Simulation summary

r²SCAN gives ordered Ti2Ru3BiSb0.5As0.5 [Cm, No. 8] a computed band gap of 0.44 eV.

HSE gives a (11-20)-oriented surface of KCrOsO6 [P312, No. 149] (5.1 Å film) (remark: not the ground state) a computed band gap of 3.04 eV.

HISS predicts that a (11-20)-oriented surface of Ge6SiC [R3m, No. 160] (3.8 Å film) has a computed band gap of 1.17 eV.

HSE predicts that a (100)-oriented surface of Ti5PtZn2 [I4/mmm, No. 139] (7.6 Å film) has a computed band gap of 0.00 eV.

HSE predicts that a (100)-oriented surface of Zr2AlSi2 [Immm, No. 71] (3.9 Å film) has a computed band gap of 0.00 eV.

As measured, CuAu3 (ordered L1_2, Pm-3m) has a band gap of 0 eV (metallic, no gap). GGA-PBEsol predicts that CuAu3 [P6_3/mmc, No. 194] has a computed band gap of 0.00 eV.

r²SCAN gives a (110) thin film of Pd2Au8Ag (about 8 Å thick (on the ordered crystal's own axes)) a computed band gap of 0.00 eV.

BLYP predicts that Mg4Au3Cu [R-3m, No. 166] has a computed band gap of 0.00 eV.

HSE predicts that a (010)-oriented surface of MgLa2Pt2Al3 [Cm, No. 8] (10.8 Å film) has a computed band gap of 0.00 eV.

optB88-vdW gives a (010)-oriented surface of Ti4TaRu [C2/m, No. 12] (4.5 Å film) a computed band gap of 0.00 eV.

PBEsol+SOC gives Co4Pt4Ni [I4/mmm] a computed band gap of 0.00 eV.

mTASK gives a (11-20)-oriented surface of HgAsP [R3m, No. 160] (10.2 Å film) a computed band gap of 0.32 eV.

HSEsol gives a (001)-oriented surface of VAlF5 [Immm, No. 71] (7.6 Å film) a computed band gap of 4.12 eV.

r²SCAN gives BaSr2FeSn2O9 [P-3m1, No. 164] a computed band gap of 0.00 eV.

When TiIr (phase not stated) is measured, the band gap is 0 eV (a metal, no gap). HSE gives TiIr [Cmcm, No. 63] a computed band gap of 0.00 eV.

HSEsol gives a (311) thin film of Li2O (about 14 Å thick, with Cu for the outermost Li) a computed band gap of 3.12 eV.

HSE gives CdInGaSe2Te2 [C2, No. 5] a computed band gap of 1.78 eV.

vdW-DF gives HfCrP [P-62m, No. 189] a computed band gap of 0.00 eV.

HSE predicts that a (100)-oriented surface of Pt2CuGa [I4/mmm, No. 139] (6.0 Å film) has a computed band gap of 0.00 eV.

HSE predicts that the (001) surface of YAgSe2 [P212121] (6.8 Å film) has a computed band gap of 3.20 eV.

HSE gives Au3Cu2Zn3 [P-62m, No. 189] a computed band gap of 0.00 eV.

HSE06+D3(BJ) predicts that a sheet of RuS [P4/nmm] (1 layer) has a computed band gap of 0.00 eV.

HSE06+D3(BJ) gives a sheet of TaNbAgS4 [P3m1] (2 layers) a computed band gap of 0.00 eV.

HSE predicts that the (100) surface of TlCuF3 [I4/mcm] (8.9 Å film) has a computed band gap of 0.00 eV.